Calculated properties

compound & space group & system & theory & relative volume variation [%] \\
\hline
MnVO3 & R-3 & 6 GPa & GGA-PBE & -3.754 \\
hexagonal HfB2 & - & 16 GPa & GGA-PBEsol & -5.319 \\
Pb3ZrO5 & I4/mcm & at 1.5 GPa & GGA-PBEsol & -2.047 \\
NaInGeS4 & P63 & at 4 GPa & GGA-PBE & -13.46 \\
chalcopyrite ZnSnAs2 & I-42d & at 6 GPa & GGA-PBE & -8.734 \\
Nb4P2O & P-6m2 & 4 GPa & GGA-PBEsol & -1.902 \\
CsNaPb2Br6 & P4/mmm & 1 GPa & GGA-PBEsol & -4.253 \\
Na4MnN2S & P4/mmm & at 4.5 GPa & r²SCAN & -6.408 \\
Co2NiGe6 & P-3m1 & at 3 GPa & DFT-LDA & -1.950 \\
HgZnS2 & R3m & 2 GPa & GGA-PBE & -3.183 \\
LaYGa2O6 & P4/mmm & 3 GPa & GGA-PBEsol & -1.456 \\
ScCdInO4 & R3m & 10 GPa & GGA-PBEsol & -5.802 \\